Task: estimate the r2SCAN result for Sc$_2$SbO in Pmmn, no. 59.
Answer: formation enthalpy -2.2 eV atom⁻¹

Task: estimate the r²SCAN+rVV10 result for SrHg$_2$Te$_3$ in Cc, no. 9.
Answer: formation enthalpy -0.7 eV atom⁻¹